Calculated properties

formula	theory	remark	300 °C reverse rate constant per site at unit coverages, log10(k/s⁻¹)
reaction MoHCp(CO)3* + O* → MoH(cyclo[CCHCHCHCH])(CO)3* + OH* on Mo(110)	harmonic transition-state theory on optB88-vdW//rev-vdW-DF2	the same calculation in rev-vdW-DF2 missed its lab check on barriers; an adsorbate's ring lies on the surface, and has nearly left its metal; a much lower path may exist	-3.6